Computed values

rev-vdW-DF2 predicts that the reaction Ru(C6H6)(chd)* → Ru(chd)* + C6H6* on Al-terminated RuAl(100) precovered with 6.2 CH3 per nm² (1.61 nm² cell, chd: 1,3-cyclohexadiene) (remark: this method missed its lab check on clean surfaces' barriers) has an E$_a$ from the adsorbed reactant of 1.79 eV and a saddle-point energy with respect to the gaseous reactant of 1.01 eV.
r2SCAN+rVV10//rev-vdW-DF2 predicts that the reaction Pt(CH3)2(CO)2* → Pt(CH3)2(CO)* + CO* on Si-terminated PtSi(011) (axes b < a < c) precovered with 17.7 Pt per nm² (1.58 nm² cell) (remark: the same calculation in rev-vdW-DF2 missed its lab check on clean surfaces' barriers; an adsorbed state may be short-lived; it may split as it lands) has an E$_a$ from the adsorbed reactant of 0.08 eV.
optB88-vdW//rev-vdW-DF2 gives the reaction CH$_3$CH$_2$OH* → CH$_2$CH$_2$OH* + H* on Ir(111) precovered with 1.9 hfac per nm² (1.61 nm² cell, hfac: hexafluoroacetylacetonate) (remark: the same calculation in rev-vdW-DF2 missed its lab check on clean surfaces' barriers) an E$_a$ from the adsorbed reactant of 0.80 eV and a reverse activation energy relative to the separately adsorbed products of 0.63 eV.
optB88-vdW//rev-vdW-DF2 gives loss of one Br atom from adsorbed SiBr$_3$N(CH$_3$)$_2$ to the surface, forming SiBr$_2$N(CH$_3$)$_2$* and Br*, on Si-terminated Mo$_5$Si$_3$(110) (remark: the same calculation in rev-vdW-DF2 missed its lab check) an E$_a$ from the adsorbed reactant of 0.37 eV and a saddle-point energy with respect to the gaseous reactant of -0.45 eV.
RPBE//rev-vdW-DF2 predicts that dissociation of adsorbed BHOC(CH$_3$)(CHC(CH$_3$)(O)) into adsorbed BOC(CH$_3$)(CHC(CH$_3$)(O)) and an adsorbed H atom on the (100) surface of Rh (remark: a bond is so stretched that an adsorbate may be little more than its pieces) has an E$_a$ from the adsorbed reactant of 0.01 eV.
rev-vdW-DF2 gives the reaction Ti(CH3)2Cp2* → Ti(cyclo[CCHCHCHCH])(CH3)2(Cp)* + H* on Si-terminated C54-TiSi2(111) precovered with 2.8 (Cp) per nm² (1.82 nm² of surface per periodic cell) (remark: this method missed its lab check on clean surfaces' barriers; the surface itself rearranges) an E$_a$ from the adsorbed reactant of 1.51 eV, a saddle-point energy with respect to the gaseous reactant of 0.76 eV and a ΔE$_{TS}$ relative to the clean surface (gas-phase reference for both) of 0.46 eV.
optB88-vdW//rev-vdW-DF2 predicts that the N$_2$H$_4$* → NH$_2$NH* + H* step on the (10$\bar{1}$5) facet of Ru precovered with 2.2 TMM per nm² (1.35 nm² cell, tmm: trimethylenemethane) (remark: the same calculation in rev-vdW-DF2 missed its lab check on clean surfaces' barriers; the layer rearranges into a lower form than its reference; the layer has a lower arrangement that the search missed; counts from the reactant's rearranged layer; the search may have missed a lower arrangement of the layer) has an E$_a$ from the adsorbed reactant of 0.64 eV and a reverse activation energy relative to the separately adsorbed products of 1.10 eV.
optB88-vdW//rev-vdW-DF2 predicts that the decomposition of Ni(CH$_2$CHCH$_2$)$_2$* to Ni(CH$_2$CHCH$_2$)(CH$_2$CHCH)* + H* over Al/Ni-terminated NiAl(110) in the presence of coadsorbed CH$_2$CHCH$_2$ (2.1 nm⁻²) (0.94 nm² of surface per periodic cell) (remark: the same calculation in rev-vdW-DF2 missed its lab check on clean surfaces' barriers) has an E$_a$ from the adsorbed reactant of 0.70 eV.
optB88-vdW//rev-vdW-DF2 gives the reaction cyclo[CH2CH2CH2CH2CH2]* → cyclo[CH2CH2CH2CH2CH]* + H* on Sc/Si-terminated ScSi(010) (axes c < a < b) (remark: the same calculation in rev-vdW-DF2 missed its lab check) an E$_a$ from the adsorbed reactant of 1.08 eV and a saddle-point energy with respect to the gaseous reactant of 0.45 eV.
rev-vdW-DF2 predicts that the reaction cyclo[C(CH$_3$)(SiH$_3$)CHCHCHCH]* → cyclo[C(CH$_3$)(SiH$_2$)CHCHCHCH]* + H* on Si-terminated ZrSi$_2$(021) (axes c < a < b) (remark: this method missed its lab check) has an E$_a$ from the adsorbed reactant of 0.22 eV and a saddle-point energy with respect to the gaseous reactant of -1.11 eV.
RPBE//rev-vdW-DF2 predicts that the reaction CH3C(CH2)N* → CH3CN* + CH2* on Si-terminated CoSi2(111) precovered with 16.1 Si per nm² (1.12 nm² cell) has an E$_a$ from the adsorbed reactant of 2.00 eV, a reverse activation energy relative to the separately adsorbed products of 0.61 eV and a ΔE$_{TS}$ relative to the clean surface (gas-phase reference for both) of 0.48 eV.
optB88-vdW//rev-vdW-DF2 gives the reaction Al(CH3CH(CH2)CH3)(iPr-amd)* → Al(CH3CH(CH2)CH3)* + iPr-amd* on Al/Cu-terminated η2-CuAl(001) (axes b < c < a) (iPr-amd: N,N'-diisopropylacetamidinate) (remark: the same calculation in rev-vdW-DF2 missed its lab check) an E$_a$ from the adsorbed reactant of 1.01 eV.
optB88-vdW//rev-vdW-DF2 predicts that the fragmentation of adsorbed C$_2$H$_5$ into CH$_3$ and CH$_2$ adspecies on Al-terminated Ni$_2$Al$_3$(10$\bar{1}$1) (remark: the same calculation in rev-vdW-DF2 missed its lab check) has an E$_a$ from the adsorbed reactant of 1.93 eV.
RPBE//rev-vdW-DF2 predicts that the reaction MoO2(acac)2* → MoO2(CH3C(O)CC(CH3)O)(acac)* + H* on Mo(110) precovered with 1.7 acac per nm² (1.75 nm² cell, acac: acetylacetonate) (remark: the barrier may be too high, as the path starts above the reactants' lowest state; the layer rearranges into a higher form than its reference, and a lower one may exist; the search may have missed a lower arrangement of the layer) has an E$_a$ from the adsorbed reactant of 0.97 eV, a saddle-point energy with respect to the gaseous reactant of -0.24 eV and a ΔE$_{TS}$ relative to the clean surface (gas-phase reference for both) of 1.80 eV.
RPBE//rev-vdW-DF2 gives the reaction SiHCl3* → SiCl3* + H* on Si-terminated tetragonal WSi2(112) precovered with 9.6 CO per nm² (1.24 nm² cell) (remark: the surface itself rearranges; the layer rearranges into a lower form than its reference; the layer has a lower arrangement that the search missed; the barrier may be far too high, as the path may not begin at the reactant's lowest pose; the saddle has no imaginary mode on a rigid slab; a structure isn't fully relaxed; counts from the reactant's rearranged layer; the top may be too high, as its layer is in a higher form than the reactant's; the search may have missed a lower arrangement of the layer; may include a further rebuilding of the surface; the layer is metastable; the saddle is mainly another motion than the bond's breaking; the reactant is unbound in this method, so this means little) an E$_a$ from the adsorbed reactant of 1.66 eV.
r2SCAN+rVV10//rev-vdW-DF2 predicts that the reaction AlH2(N(CH3)2)* → AlH2* + N(CH3)2* on Al-terminated D023-ZrAl3(110) (remark: the same calculation in rev-vdW-DF2 missed its lab check) has an E$_a$ from the adsorbed reactant of 0.86 eV and a saddle-point energy with respect to the gaseous reactant of -1.91 eV.